Simulation summary

Ar impurity at the Σ7 (21-30)[0001] symmetric tilt grain boundary in hexagonal close-packed Ru, Ru substitutional site, 2.1 Å off the boundary plane, 1 solute/0.61 nm²; r2SCAN (remark: this method missed its lab check); segregation energy from a substitutional site in bulk Ru (negative if bound): -2.42 eV
polar orthorhombic (Pca21) Hf0.75Zr0.25O2 with Sc on 12.5% of the cation sites and compensating vacancies on 3.12% of the O sites, stress-free, one quasi-random Hf21Zr7Sc4O62 cell; r2SCAN (remark: not checked against measurements); mean optical permittivity: 4.71
cassiterite (tin(IV) oxide), substitutional zinc on the tin site, charge +2, spin 2, about C2v symmetry, nucleus: Sn with 6 O at 2.04 to 2.07 Å, 4.71 Å from the atom with the most spin, mean of 2 alike; HSE06 (remark: a lower, rearranged state exists; the isotropic part lacks core polarization); isotropic ¹¹⁹Sn hyperfine coupling a: 7.04 MHz; axial ¹¹⁹Sn hyperfine coupling b (A∥ = a + 2b): 0.12 MHz
RuTi in Pm-3m, Mn on Ru's site; r2SCAN (remark: not checked against measurements); solution energy (against bulk Mn and bulk Ru): 1.18 eV
elemental silicon, defect pair of iron in an interstitial position and aluminum on a lattice site, defect charge +1, Cs point symmetry; HSE06 at r²SCAN's lattice; mean distance from Al to 2 Si neighbours (for the defect's Al, 64-site cell, one k-point): 2.409 Å
bilayer of a-SiO2 on top of a-InGaZnO4, Ga atom (bonded to 4 O at 1.78 to 1.93 Å; 4.3 Å from the defect's centre; 1.1 Å into the amorphous InGaZnO4 from the interface) at C on O's site with added H (charge +5; 5.2 Å into the amorphous InGaZnO4 from the interface) in a stack; PBEsol ΔSCF on HSE06 geometries (remark: atoms' shifts narrowly missed their lab check; one small model of the interface; includes a wider rearrangement of the stack; an unsure alignment; atoms move off their sites); core-level Ga 2p binding-energy shift (relative to the same atom without the defect): 0.58 eV; initial-state part of the Ga 2p shift (relative to the same atom without the defect): 0.46 eV; final-state (screening) part of the Ga 2p shift (relative to the same atom without the defect): 0.12 eV
aluminium nitride, substitutional nickel on the aluminum site, -1 charge state with 2 unpaired e⁻; r2SCAN; distance from Ni to N (the nearest N): 2.00 Å; stretching force constant between Ni and N (the nearest N): 5.1 eV/Å²; distance from Ni to N (the 2nd to 3rd nearest N): 2.01 Å; stretching force constant between Ni and N (the 2nd to 3rd nearest N): 6.4 eV/Å²; distance from Ni to N (the 4th nearest N): 2.03 Å; stretching force constant between Ni and N (the 4th nearest N): 5.4 eV/Å²
rutile GeO2 in P42/mnm, Pt on Ge's site; r²SCAN with HSE06 band edges (remark: a charge may not be stable; a further charge may be stable); highest stable charge: 2 e
third transition state in the aqueous cleavage of the B-O bond of BF2-OSi(OH)3 (a cluster model of borosilicate glass) by OH⁻ with N(CH3)4⁺, 3 further explicit waters, etchant at 1 mol/L, its parts already together, associative path; at this point: B-O breaks; ωB97M-V/SMD//B3LYP-D4; B-O Wiberg bond order (bond to the leaving group): 0.33; intrinsic atomic orbital charge on the central B: 0.97 e; intrinsic atomic orbital charge on the leaving O: -0.83 e
bixbyite diindium trioxide in Ia-3, cubic, defect pair of an indium vacancy and substitutional titanium on the indium site, 6-fold O-coordinated In site (mean distance 2.18 Å) and 6-fold O-coordinated In site (mean distance 2.19 Å), total magnetic moment 2 μB for q = +2 and 1 μB for q = +1; HSE06 (remark: the same atoms are lower as another defect; from an extrapolated curve; such barriers missed their lab check, and real ones can be far lower); classical capture barrier from the configuration-coordinate curves (electron capture at charge +2): 0.21 eV; Marcus capture barrier (electron capture at charge +2): 0.29 eV
Al3YN4 in Cm, monoclinic, substitutional niobium on the aluminum site, ordered alloy, Wyckoff position 2a, neighbors: 4 N, mean distance 1.95 Å, optimal growth conditions for incorporation on this site, element-referenced chemical potentials Nb: -1.64 eV, Al: -2.23 eV; r²SCAN with HSE06 band edges (remark: the host itself is unstable; the chemical potentials are unsure; not checked against measurements); formation energy with Fermi level at valence band top (charge +2): -3.76 eV; formation energy with Fermi level at valence band top (charge +1): -1.25 eV; formation energy with Fermi level at valence band top (charge 0): 1.64 eV; formation energy with Fermi level at valence band top (charge -1): 5.46 eV; formation energy with Fermi level at valence band top (charge -2): 9.80 eV; formation energy with Fermi level in mid gap: -0.05 eV
copper interstitial near the heterointerface of an amorphous Al2O3 film on amorphous InGa3Zn2O8, site in a-InGa3Zn2O8 at 1.0 Å from interface no. 2, coordinated by 4 O in the +3 state and by 2 O in the +1 state; HISS (remark: one site in one model; includes a wider rearrangement of the stack; the defect moves or rebonds away from this site; not converged with the cell's size); effective correlation energy U (charge +2): 2.72 eV
iridium monosilicide in Pnma, orthorhombic, Al impurity, Δμ_i ≤ 0 and vacancy E_f ≥ 0 as the only bounds on the rich limits, no limits from other compounds; PBEsol on r²SCAN geometries (remark: the same calculation in r2SCAN missed its lab check); equilibrium activation energy of diffusion by Si vacancies, from its most stable site (Ir-rich): 3.24 eV; equilibrium activation energy of diffusion by Si vacancies, from its most stable site (Si-rich): 5.95 eV
cubic yttrium sesquioxide, defect pair of hydrogen in an interstitial position and substitutional hafnium on the yttrium site, charge -1, C1 symmetry, local vibrational mode: the highest of 3; PBEsol at r²SCAN's lattice; harmonic wavenumber: 1116 cm-1
reaction Rh(MeCp)(chd)* → Rh(chd)* + (MeCp)* on Rh(211) precovered with 11.2 H per nm², 1.78 nm² cell, chd: 1,3-cyclohexadiene; harmonic transition-state theory on RPBE//rev-vdW-DF2 (remark: an adsorbate's ring lies on the surface, and has nearly left its metal; may be too fast, as any rise to the separated fragments isn't counted; the reactant is unbound in this method, so this means little); log10 of the forward rate constant in s⁻¹ (200 °C): 13.0; log10 of the forward rate constant in s⁻¹ (300 °C): 13.1; log10 of the forward rate constant in s⁻¹ (400 °C): 13.1
amorphous gallium zinc oxide with an atomic Ga:Zn ratio of 5:1, O atom (of a hydroxyl; neighbours Ga at 1.86 Å (which has 4 O), Ga at 2.04 Å (5 O); H at 1.007 Å; 1.01 Å from the defect) at interstitial H (charge +1; as a hydroxyl; nearest metals Ga at 2.3 Å, Ga at 2.5 Å, Zn at 2.6 Å, Ga at 2.6 Å and Zn at 3.1 Å); LAK ΔSCF on r²SCAN geometries (remark: a learned potential made the glass; without the cell's charged background, about 0.2 eV higher per unit of positive charge); core-level O 1s binding-energy shift (relative to its element's mean in the defect-free film): 1.01 eV
β-Si3N4(0001) slab whose surface carries 6.0 F atoms and 6.0 NH species per nm², ligand transfer F* + Hacac → acac* + HF, which hands acac to a top Si atom (originally bonded to 3 N and 1 F), 1.50 nm² surface cell; ωB97M-V//r²SCAN+rVV10 (remark: not checked against measurements); adsorption energy before reaction (negative if bound): -0.58 eV; reaction energy (from the separated reactants to the separated products): 0.42 eV; reaction energy (from the separated reactants to the adsorbed products, before desorption): 0.22 eV; desorption energy of the gaseous product: 0.19 eV
(CH3)3CNH2 on Ir(111) in the presence of preadsorbed EtCp (1.9 ligands/nm²), surface cell area 1.61 nm²; RPBE//rev-vdW-DF2 (remark: the same calculation in rev-vdW-DF2 missed its lab check on clean surfaces; the clean surface's cell may differ in width); change in adsorption energy from the clean surface (positive if weaker): 0.49 eV
amorphous In-Ga-Zn-O (In:Ga:Zn = 1:1:2), O atom (bonded to 1 In, 1 Ga and 2 Zn; 3.48 Å from the defect) at interstitial H (charge +1; as a hydroxyl; nearest metals Zn at 2.4 Å, In at 2.6 Å, In at 2.7 Å, Zn at 2.9 Å and Zn at 3.0 Å); LAK on r²SCAN geometries (remark: such values missed their lab check; a learned potential made the glass); quadrupole coupling C_Q of ¹⁷O: -1.38 MHz
W at the coincidence interface of Cu(111) with two sheets of graphene, one solute atom per 0.66 nm², matched at 12:13 surface cells, rotated by 16.1°, graphene strained by -1.5% and -1.5%; r²SCAN+rVV10 (remark: not checked against measurements; an idealized interface, with no sites tried inside the graphene); free-surface segregation energy from a substitutional site in bulk Cu (negative if bound) (solute on the graphene fracture surface): 5.62 eV
perovskite BaTiO3 with 4 Ba replaced by Sr and 4 Ti by Zr in a supercell of 8 formula units, single quasirandom supercell with P1 symmetry at zero stress, pseudocubic axes a, b, c from shortest to longest; PBEsol (remark: the same calculation in PBEsol on the r2SCAN+rVV10 structure missed its lab check); optical permittivity along a: 5.30; optical permittivity along b: 5.28; optical permittivity along c: 5.23
gaseous CoCl2(CO)3; ωB97M-V//ωB97X-D3(BJ); ground-state spin multiplicity: 2
amorphous Ga-Zn oxide (Ga:Zn = 2:1), mean spectrum of 8 random O atoms, defect-free, quenched sample 4, 1 eV broadening, energy scale calibrated to ZnO's measured peak; LAK with a full core hole on r²SCAN geometries (remark: such values missed their lab check; a learned potential made the glass); onset of the O K-edge absorption (where the cross-section reaches 0.25 Mb): 532.50 eV; centroid of the O K-edge absorption (over 528 to 548 eV): 538.69 eV; peak energy of the O K-edge absorption (the only peak): 534.5 eV
organosilicate glass (SiCOH) with CH2 as a quarter of its bridges (modelled as Si32C16O48H32), reaction Si-C + CH3OH → Si-OCH3 + H-C of one molecule with one Si-C bond, at one 1.86 Å bond picked for a low transition state, with the attacked Si bonded to 3 O and 1 C, and the leaving C to 2 H and 2 Si at angles of 108°, 111° and 114° to the bond; transition-state theory on r²SCAN+rVV10 (remark: not checked against measurements; the glass is a bond-switching model; may be several orders of magnitude too high; no tunnelling or back reaction); log10 of the rate constant in s⁻¹ (once the molecule is beside the bond, 25 °C): -17.6; log10 of the rate per bond in s⁻¹ (in equilibrium with the gas at 1 bar, 25 °C): -19.0
theta-aluminum(III) oxide, defect pair of substitutional nitrogen on the oxygen site and substitutional fluorine on the oxygen site, charge -1, spin 1/2, on the O site with 3 Al at a mean 1.83 Å and the O site with 4 Al at a mean 1.93 Å, about C1 symmetry, nucleus: Al with 6 O at 1.78 to 2.04 Å, 3.23 Å from the atom with the most spin; r²SCAN on HSE06 geometries (remark: this charge is never the stable one); quadrupole coupling eQVzz/h of ²⁷Al: -8.32 MHz; net spin on the atom (in its Voronoi cell): 0.015 electrons
N-doped antipolar Pbca ZrO2 (3.12% of anion sites) with charge-compensating vacancies on 1.56% of the O sites, constrained to polar-phase (111) (ε_biaxial = -2%), own most stable orientation, Zr32O61N2 per cell; LDA (remark: not checked against measurements); shortest edge of the pseudocubic cell: 4.969 Å; middle edge of the pseudocubic cell: 5.016 Å; longest edge of the pseudocubic cell: 5.167 Å
an extra Ir atom in amorphous SiOCN with 11% H, mean over cells' lowest sites; HSE06 on r²SCAN geometries (remark: not checked against measurements; the glass is a bond-switching model; charge or spin leaves the guest in some cells; inside a band); transition level above valence band (+3/+2): -0.09 eV
transition state for conversion of Ga(CH3O)2(CH3) and CH3OH into Ga(CH3O)3 and CH4 by homogeneous vapor-phase protonolysis, reaction path with spin multiplicity 1; ωB97X-D3(BJ); H-C distance (forming bond): 1.42 Å; H-C Mayer bond order (forming bond): 0.44
Si–Si backbond rupture by HF in an aqueous medium at a Si(100) site modeled as SiH2-Si on an edge of a Si10 cage with H termination, 3 additional explicit H₂O, etchant at 1 mol L⁻¹, associative reaction path; ωB97M-V/SMD//B3LYP-D4 (remark: this method missed its lab check; the change with temperature is unreliable; rough, as its top isn't a saddle); Gibbs energy barrier at 80 °C (largest rise from the reactants or any minimum reached first): 103.8 kJ/mol; log10 of the Eyring rate per bond in s⁻¹ (80 °C, 1 mol/L of etchant): -2.5
germanium, phosphorus–vacancy pair (E center), at the measured lattice, charge -3, C3v symmetry, atom: the defect's P, with 3 Ge as neighbours; r2SCAN; single-atom (Einstein) wavenumber (stiffest axis, with all other atoms held): 294 cm-1; single-atom (Einstein) wavenumber (middle axis, with all other atoms held): 294 cm-1; single-atom (Einstein) wavenumber (softest axis, with all other atoms held): 221 cm-1
CCO* dissociation to C2* + O* on O/Mo(321) with an initial coverage of 18.9 O atoms/nm², surface cell area 1.11 nm²; optB88-vdW//rev-vdW-DF2 (remark: the same calculation in rev-vdW-DF2 missed its lab check on clean surfaces' barriers; the surface itself rearranges; the layer rearranges into a lower form than its reference; an adsorbed state may be short-lived; the layer has a lower arrangement that the search missed; the barrier may be too high, as the path starts above the reactants' lowest state; counts from the reactant's rearranged layer; the top may be too high, as its layer is in a higher form than the reactant's; may include a further rebuilding of the surface); activation barrier from the adsorbed reactant: 3.50 eV
hydroxylated monoclinic HfO2 (-111) with terminal and bridging OH densities of 2.3 and 2.3 nm⁻² respectively, reaction O-Mg(C5H5)* + H2O → O-Mg(OH)* + CpH (co-reactant's ligand exchange; following O-H* + MgCp2 → O-Mg(C5H5)* + CpH; the grafted Mg is bonded to two O and one OH of the surface), 1.31 nm² supercell; r²SCAN+rVV10; change in the cell's outward dipole (after the step, with any gaseous product gone, from the surface before the step): 0.26 e Å